ZrTiO4 (space group Cmmm), +1.5% uniaxial strain along [001]; GGA-PBEsol; energy relative to the unstrained cell 2.650 meV/atom; uniaxial stress, positive in tension 5.029 GPa
Nb2W5 (space group C2/m), +2% uniaxial strain along [100], other dimensions held; MACE-MPA-0 (machine-learned potential); energy relative to the unstrained cell 8.894 meV/atom; uniaxial stress, positive in tension 8.275 GPa
trigonal CdZn<sub>3</sub>S<sub>3</sub>Se (space group No. 156), +4.5% biaxial strain in (0001), no Poisson relaxation; PET-OMat-S (machine-learned potential); energy relative to the unstrained cell 35.62 meV/atom; mean in-plane stress, positive in tension 5.084 GPa
CuGaSeTe (space group I212121), +1% biaxial strain in the (001) plane; DFT-LDA; energy relative to the unstrained cell 1.217 meV/atom; mean in-plane stress, positive in tension 0.828 GPa